DFT results

1. L21 TbCu2In: GGA-PBEsol modulus of rigidity (G) 45 GPa, elastic modulus 117 GPa